| Crystal | Symmetry | System | Functional | Remark | Result |
|---|---|---|---|---|---|
| NaLi3Be2S4 | Cm | at 4 GPa | PBEsol | - | volume 14.3 Å^3/atom |
| T′-phase La$_2$CuO$_4$ | - | -1% (001) biaxial strain | LDA | - | electronic density of states near the Fermi level (within about 0.2 eV) 0.152 states/eV per atom |
| Ti6TaAlC4 | P-6m2 | - | r²SCAN | - | cell parameter a 3.045 Å; unit-cell edge length c 19.14 Å; theoretical density 5.870 g/cm3; mean distance to the closest neighbouring atom 2.240 Å |
| LaNi$_2$BiC | Cmcm | - | HSE06 | - | electronic density of states near the Fermi level (within about 0.2 eV) 0.486 states/eV per atom |
| MgCdHgZnTe$_4$ | Pm | - | PET-MAD-S 1.6 (machine-learned potential) | - | isotropic shear modulus μ (Hill approximation) 15.10 GPa; Hill-averaged Young's modulus 40.24 GPa; highest phonon frequency at q = 0 for the cell used in the calculation 254.8 1/cm; E$_{mix}$ (ref. MgCd$_2$ZnTe$_4$ and MgHg$_2$ZnTe$_4$, both Pmm2) 0.321 meV atom⁻¹; polycrystalline Poisson's ratio ν (Hill average) 0.332; longitudinal wave velocity of the polycrystalline aggregate 3.240 km/s |
| LuAlWO$_6$ | P312 | - | r²SCAN | - | formation energy -3.05 eV/atom |
| Ru$_2$Al$_3$ | I4/mmm | +3.38% shear, axes [100] and [001] | PET-MAD-S 1.6 (machine-learned potential) | without LO-TO splitting | ω$_{max}$(Γ) 412 1/cm |
| Li$_2$MgBr$_4$ | Cmmm | +0.75% shear, axes [100] and [001] | PBEsol | - | ΔE vs. the undeformed cell 0.046 meV atom⁻¹; σ$_{shear}$ 0.088 GPa |
| HfNbCSn | P$\bar{6}$m2 | - | PET-MAD-S 1.6 (machine-learned potential) | without LO-TO splitting | ω$_{max}$(Γ) 580 1/cm |
| SrGe$_2$I$_6$ | C2/m | - | vdW-DF-C09 | - | calculated VBM–CBM gap 2.29 eV |
| RbKZn$_2$Sb$_2$ | P$\bar{3}$m1 | - | PET-OMat-S (machine-learned potential) | - | isotropic shear modulus μ (Hill approximation) 17.35 GPa; Hill-averaged Young's modulus 41.48 GPa; C$_{11}$ 71.97 GPa; C$_{12}$ 16.11 GPa; C$_{13}$ 4.47 GPa; C$_{33}$ 31.05 GPa |
| YRhF6 | R-3 | - | PBEsol | - | C$_{33}$ 48.39 GPa; C$_{44}$ 31.77 GPa; longitudinal wave velocity of the polycrystalline aggregate 2.928 km/s; polycrystalline transverse sound velocity 2.131 km/s; elastic Debye temperature θ$_D$ 274.1 K |